hydroxylated bixbyite In2O3(111), with 3.4 bridging OH per nm², reaction O-InMe2* → O-In(CH2)* + CH4 (hydrogen transfer between ligands; following O-H* + InMe3 → O-InMe2* + CH4; the grafted In is bonded to one O and one OH of the surface), 1.78 nm² cell; transition-state theory on rev-vdW-DF2//r2SCAN+rVV10 (remark: not checked against measurements; a spin crossing wasn't calculated; charge probably enters the slab's conduction band, so it's sensitive to the k-mesh and method); log10 of the rate constant in s⁻¹ at 100 °C -8.9; log10 of the rate constant in s⁻¹ at 200 °C -4.2; log10 of the rate constant in s⁻¹ at 300 °C -1.1; log10 of the rate constant in s⁻¹ at 400 °C 1.0
bare CoSi2(111), ending in a Si-Co-Si trilayer, ordered monolayer of the carboxylic acid C9H18O2 (R-COOH → RCOO* + ½ H2, R = octyl), molecular coverage 5.47 nm⁻², 2 per periodic cell; optB88-vdW on rev-vdW-DF2 geometries (remark: not checked against measurements; includes a rearrangement of the surface); energy change per molecule on reaction of the gas with the uncoated surface (negative if energy is released) -1.24 eV
Ta diffusion along the bcc Mo Σ5[001](210) STGB; RPBE (remark: the same calculation in r2SCAN missed its lab check; may depend on the cell's width); Arrhenius activation energy for diffusion along [001], including any point-defect formation term 2.45 eV; Arrhenius activation energy for diffusion along [1-20], including any point-defect formation term 3.48 eV; activation energy in the easiest direction minus the bulk value -1.56 eV; lowest grain-boundary diffusion activation energy relative to bulk, including the segregation energy -1.69 eV
NO on Cl-precovered Ir(111) (7.8 Cl/nm²), lateral cell area: 1.03 nm²; rev-vdW-DF2 (remark: this method missed its lab check on clean surfaces; the layer rearranges into a higher form than its reference, and a lower one may exist; the search may have missed a lower arrangement of the layer); chemisorption or physisorption energy (negative if bound) -1.92 eV; weakening of adsorption relative to the clean surface (positive if weaker) 0.31 eV